Task: estimate the harmonic transition-state theory on rev-vdW-DF2 result for the reaction Ir(EtCp)(cod)* → Ir(EtCp)* + cod* on Ir(111) precovered with 0.6 (EtCp) per nm² (1.61 nm² cell, cod: 1,5-cyclooctadiene) (remark: this method missed its lab check on clean surfaces' barriers; a lower path, on which other bonds change too, may exist; DFT didn't follow the whole path; may be too fast, as any rise to the separated fragments isn't counted).
Answer: log₁₀ of the forward rate constant k_f (s⁻¹) at 200 °C -6.1, log₁₀ of the forward rate constant k_f (s⁻¹) at 300 °C -2.6, log₁₀ of the forward rate constant k_f (s⁻¹) at 400 °C -0.2 and log10 of the reactive sticking probability at 300 °C, assuming no blocking by the layer -9.7

Q: What does harmonic transition-state theory on rev-vdW-DF2 give for the reaction CH3CH(CH3)OH* → CH3CH(CH3)O* + H* on Ru(0001) precovered with 4.9 C2H5 per nm² (1.02 nm² cell) (remark: this method missed its lab check on clean surfaces' barriers; the layer has a lower arrangement that the search missed; the search may have missed a lower arrangement of the layer; may be too fast, as any rise to the separated fragments isn't counted)?
A: The log₁₀ of the forward rate constant k_f (s⁻¹) at 200 °C is 8.2, the log₁₀ of the forward rate constant k_f (s⁻¹) at 300 °C is 9.0 and the log₁₀ of the forward rate constant k_f (s⁻¹) at 400 °C is 9.6.

Task: estimate the harmonic transition-state theory on rev-vdW-DF2 result for the elementary step MoOCl3* → MoOCl2* + Cl* on CO-covered Mo(110) with 10.7 preadsorbed CO per nm² (slab cell with a surface area of 1.12 nm²) (remark: this method missed its lab check on clean surfaces' barriers; an adsorbed state may be short-lived; it may split as it lands; the saddle has no imaginary mode on a rigid slab; may be too fast, as any rise to the separated fragments isn't counted).
Answer: log₁₀ of the forward rate constant k_f (s⁻¹) at 200 °C 13.0, log₁₀ of the forward rate constant k_f (s⁻¹) at 300 °C 13.1 and log₁₀ of the forward rate constant k_f (s⁻¹) at 400 °C 13.1

Q: What does harmonic transition-state theory on r2SCAN+rVV10//rev-vdW-DF2 give for oxygen-assisted abstraction RhH(CO)4* + O* → RhH(CO)3* + CO2* on Rh(111) precovered with 10.2 O per nm² (slab cell with a surface area of 1.57 nm²) (remark: the same calculation in rev-vdW-DF2 missed its lab check on clean surfaces' barriers; it may split as it lands; the barrier may be too high, as the path starts above the reactants' lowest state; the slab's lower magnetic state isn't used; may be too fast, as any rise to the separated fragments isn't counted)?
A: The log10 of the forward rate constant in site⁻¹ s⁻¹ at 200 °C and unit coverages is -8.2, the log10 of the forward rate constant in site⁻¹ s⁻¹ at 300 °C and unit coverages is -4.6 and the log10 of the forward rate constant in site⁻¹ s⁻¹ at 400 °C and unit coverages is -2.0.